SrZnSnSe4 in Pnnm by r2SCAN => net spin moment 0.00 μB per atom